interstitial O near the interface of SiO2 on the polar faces of Al0.25Ga0.75N, 0.5 Å into the amorphous SiO2 from interface 2, the N face, (000-1), of Al0.25Ga0.75N against SiO2, bonded to 1 Ga + 1 Si at charge +2, bonded to 1 Ga + 1 Si at charge -2 by TASK (remark: one site in one model; a metastable level in HSE06; the defect moves or rebonds away from this site; its depth differs with its charge; the same calculation in HSE06 missed its lab check) -> 0/-1 CTL relative to the Al0.25Ga0.75N VBM 2.60 eV
N replacing O near the interface between an Al2O3 overlayer and Al0.25Ga0.75N(0001), Ga-face (0001) Al0.25Ga0.75N/amorphous Al2O3 interface 1, 1.0 Å on the a-Al2O3 side, bonded to 2 Al + 1 Ga by DFT (r2SCAN) (remark: one site in one model; one charge is only metastable; the glass itself may hold the carrier; a nearby site is lower; a lower state of another sort isn't counted; includes a wider rearrangement of the stack; not converged with the cell's size; the same calculation in HSE06 missed its lab check) -> +4/+3 CTL relative to the Al0.25Ga0.75N VBM -0.28 eV